{"formula": "WCoB (tungsten cobalt boride)", "sg": "Pnma, #62", "xc": "r²SCAN", "electrons per atom (filled shells, W 5d)": 4.9, "band centre from the Fermi level (filled shells, W 5d) [eV]": -3.82, "electrons per atom (filled shells, Co 3d)": 7.8, "band centre from the Fermi level (filled shells, Co 3d) [eV]": -2.45, "electrons per atom (filled shells, B 2p)": 2.7, "band centre from the Fermi level (filled shells, B 2p) [eV]": -4.67}
{"formula": "VAs3O9", "sg": "Cc, #9", "xc": "r2SCAN+U", "net magnetic moment [μB per atom]": 0.00}
{"formula": "Cu2WTe4 (copper tungsten telluride)", "sg": "I-42m, #121", "xc": "r2SCAN+rVV10", "hole mass (in the ab plane) [m_e]": 0.47, "hole mass (along c) [m_e]": 3.9}
{"formula": "Ti2RhAl3", "sg": "P63/mmc", "xc": "r²SCAN", "colour CIELAB (L*)": 79, "colour CIELAB (a*)": 0.00, "colour CIELAB (b*)": 10, "colour CIELAB (C*)": 10}
{"formula": "SrAlF5 (strontium aluminum fluoride)", "sg": "P2_1/c, #14", "xc": "r²SCAN", "distance to the next valence band [eV]": 0.00}
{"formula": "NpMoO4(OH)2", "sg": "P-1, #2", "xc": "r2SCAN+U", "net magnetic moment [μB per atom]": 0.30}
{"formula": "Zr2Ag", "sg": "C2/m", "xc": "r²SCAN", "reflectance (450 nm) [%]": 57, "reflectance (550 nm) [%]": 58, "reflectance (633 nm) [%]": 58, "reflectance (650 nm) [%]": 57}
{"formula": "Rh3Zn2", "sg": "P4/mmm", "xc": "r²SCAN", "plasma frequency [eV]": 4.93, "rms Fermi velocity [×10⁵ m/s]": 4.69, "resistivity times mean free path [×10⁻¹⁶ Ω m²]": 10.3, "lowest plasma frequency [eV]": 2.92, "highest plasma frequency [eV]": 5.67, "resistivity times mean free path along best axis [×10⁻¹⁶ Ω m²]": 7.71}